[r2SCAN] Mn2SrSb2 [I4/mmm]: mean atomic volume = 26.6 Å^3/atom